First-principles data

* Mg2WMoO6 in R3, Ca substituting for Mg (site 1 of 2), 1 in 8: r2SCAN ΔE_sub -0.9 eV
* KRh2As2 in I4/mmm, (100) surface, slab thickness = 7.9 Å: r2SCAN+SOC E_vac − E_F 4.2 eV
* L21 MnCo2Al, Ga_Mn, site fraction 1/8: BEEF-vdW (remark: doubtful: it includes the strain energy of another functional's geometry) ΔE_sub 0.0 eV
* TiTa2 in I4/mmm, (110) surface, slab thickness = 11.6 Å: PBEsol computed energy band gap 0.0 eV
* CsRbPdS2 in Imm2, neutral Rb interstitial, 35-atom cell: r2SCAN computed largest E_g near the Fermi energy 1.269 eV, computed electronic gap between occupied and empty levels 0.000 eV
* TlCuBiCl6 in C2, (100) surface, slab thickness = 3.5 Å: HSE06 net magnetic moment μ 0.1 μ_B/atom
* TiAgAl2 in P4/mmm, neutral Ti-on-Ag antisite, 32-atom cell, from the pure elements: PBEsol energy of formation 0.1 eV
* V (vanadium) in Pm-3n, (001) surface, slab thickness = 8.9 Å: MS-PBEl (remark: doubtful: it includes the strain energy of another functional's geometry) γ_surf 2.8 J/m2; vs lab value: V (bcc, Im-3m): mean surface energy = 2.5 J/m²
* K3TiTa2O9 in P-3m1: PBEsol density of states N(E) averaged over approximately E_F ± 0.4 eV 0.374 states/eV per atom
* CaMgGa2Al in I-4m2, (100) surface, slab thickness = 6.4 Å: r2SCAN+rVV10 E_vac − E_F 4.0 eV
* Ta3Cu2Al3 in P3m1: PET-OMAD-S (machine-learned potential) G_Hill 47.70 GPa, VRH-averaged elastic modulus E 126.9 GPa, second-order elastic constant C11 198.9 GPa, second-order elastic constant C12 127.7 GPa, second-order elastic constant C13 50.35 GPa, second-order elastic constant C33 264.7 GPa
* SrCaCr2O8 in I-4m2, neutral V_O (site 1 of 2), 36-atom cell, μ_i = μ_i(pure element): optPBE-vdW (remark: doubtful: it includes the strain energy of another functional's geometry) energy of formation 4.0 eV
* Cs2NiP2S6 in P21/c, Rb substituting for Cs, 1 in 8: r2SCAN computed largest E_g near the Fermi energy 1.480 eV, computed electronic gap between occupied and empty levels 1.480 eV
* HfO2 in Pca21, Y substituting for Hf, 6.25% Y: BEEF-vdW total magnetization of the cell 0.924 Bohr magnetons, max. atomic spin moment m_s 0.074 Bohr magnetons
* Ba2HfNbO6 in Fm-3m: MACE-MPA-0 (machine-learned potential) polycrystalline longitudinal elastic wave velocity v_l 5.979 km s⁻¹, shear sound speed (polycrystalline) 3.311 km s⁻¹, Debye temperature from elastic wave velocities 448.7 K
* PuNiC2 in Amm2, (010) surface, slab thickness = 9.0 Å: PBEsol+SOC density of states N(E) averaged over approximately E_F ± 0.2 eV 1.663 states/eV per atom, max. atomic spin moment m_s 4.708 Bohr magnetons, max. abs. orbital moment on a single atom 2.580 Bohr magnetons
* 8H-silicon carbide, Pd_Si (site 1 of 4), doped with 12.5% palladium: WC computed electronic gap between occupied and empty levels 0.000 eV
* BaRhF6 (barium hexafluororhodate(IV)) in R-3m, Cl_F, site fraction 1/18: r2SCAN (remark: doubtful: the cells may differ in a second way, such as a distortion that only some of them made, so their differences needn't come from the stated change) density of states N(E) averaged over approximately E_F ± 0.4 eV 0.330 states/eV per atom, spin polarisation of the electronic states near the Fermi level -74.04 %
* Nb2Ru3Ni3Al4 in P1, neutral Nb_Ru (site 1 of 3), 36 atoms/cell: PBEsol (remark: doubtful: it relaxed to a cell whose proportions differ from the given one's by over 8%) density of states N(E) averaged over approximately E_F ± 0.4 eV 0.528 states/eV per atom
* MoNi2Si3 in Pmc2_1, neutral Ni_Si (9-fold site), 24-atom cell, μ_i = μ_i(pure element): AM05 (remark: doubtful: it includes the strain energy of another functional's geometry) energy of formation 2.6 eV
* Hf5Fe4Cu in P4/mmm: PET-OMat-S (machine-learned potential) atomic volume 16 Å^3/atom
* Fe8Al3 in R-3m, (10-11) surface, 10.3 Å film: r2SCAN (remark: doubtful: it includes the strain energy of another functional's geometry) γ_surf 2.3 J/m2
* In3GaPSb3 in R3m: HSE06 computed energy band gap 0.0 eV
* Ge11C in C2: MS0 computed minimum direct energy gap 0.360 eV
* LaPd4Se2 in P4_2/mnm, Te_Se, site fraction 1/8: r2SCAN density of states N(E) averaged over approximately E_F ± 0.4 eV 0.459 states/eV per atom
* Fe3C (iron carbide) in R-3c, N_C, site fraction 1/8: mTASK density of states N(E) averaged over approximately E_F ± 0.4 eV 0.515 states/eV per atom, spin polarisation of the electronic states near the Fermi level -49.14 %, total magnetization of the cell 56.87 Bohr magnetons, max. atomic spin moment m_s 2.489 Bohr magnetons
* Ti2S3Te in Pm: mBEEF density of states N(E) averaged over approximately E_F ± 0.4 eV 0.343 states/eV per atom
* PtB in I4/mmm, (100) surface, 7.6 Å film: PBEsol γ_surf 2.3 J/m2
* TaMo3C4 in Pm-3m: MS-B86bl ΔH_f 0.0 eV per atom
* K2MnCl4Br2 in I4/mmm, (101) surface, 5.7 Å film: PBEsol+U+SOC max. atomic spin moment m_s 3.571 Bohr magnetons, max. abs. orbital moment on a single atom 0.017 Bohr magnetons
* Ba2PN3 in P-1, Pb_Ba (11-fold site), site fraction 1/12: PET-OMAD-S (machine-learned potential) ΔE_sub 2.8 eV
* Fr2ThAt6 in Fm-3m, Se substituting for At, 1 in 24: r2SCAN+rVV10 (remark: doubtful: it includes the strain energy of another functional's geometry) ΔE_sub 1.8 eV